First-principles data

r2SCAN+rVV10 run on clean (111) surface of copper, (cyclopentadienyl)tris(dimethylamido)hafnium adsorbed on a full inhibitor layer of methanethiol (bound by MeSH → CH3S* + ½ H2; 6.1 per nm²), slab cell with a surface area of 1.48 nm² finished: shortest distance from the molecule's Hf to an inhibitor's H = 2.98 Å, height of the precursor's Hf above the undisturbed layer's top heavy atom = 3.6 Å, net Bader charge of the adsorbed molecule = 0.01 e
r2SCAN+rVV10 run on clean (110) surface of molybdenum, HfCl4 adsorbed on a full inhibitor layer of butanal (bound by butanal → C4H7O* + ½ H2; 5.9 per nm²), slab cell with a surface area of 1.54 nm² finished: shortest distance from the molecule's Hf to an inhibitor's H = 3.07 Å, height of the precursor's Hf above the undisturbed layer's top heavy atom = 1.6 Å, net Bader charge of the adsorbed molecule = 0.00 e